formula; symmetry; theory; ε∞; index of refraction at 589 nm; long-wavelength Δn; birefringence (λ = 589 nm); E_onset (direct absorption, α = 1/μm) [eV]; calculated absorption onset energy minus bandgap [eV]
Ag2 Cl8 Rb1 Te1; P-1, no. 2; r²SCAN+rVV10 shifted to the HSE06 gap; 46.2; 2.02; 8.901; 0.305; 0.24; 0.00